First-principles data

Q: What does HSE06 hybrid DFT give for NaAgCdGeSe4 in I-4 (+0.5% uniaxial strain along [100])?
A: The computed E_g is 1.83 eV.

Task: estimate the OFR2 result for TaVB4 in P6/mmm.
Answer: density of states within about 0.2 eV of the Fermi energy 0.388 states/eV per atom

Task: estimate the MS-B86bl result for YScSi₂ in Amm2 (on the lattice of YScGe2).
Answer: density of states within about 0.2 eV of the Fermi energy 0.549 states/eV per atom and mean Fermi velocity ⟨v_F⟩ 4.213 10⁵ m/s

Q: What does HISS give for Nb₁₁Os in Immm (at 12 GPa)?
A: The computed E_g is 0.00 eV.